DFT results

Within PW91, orthorhombic ordered K2AgAs0.5P0.5 (space group Amm2) (remark: doubtful: it includes the strain energy of another functional's geometry) is found to have an energy of mixing from K2AgAs and K2AgP in the Cmcm structure of 2.028 meV/atom.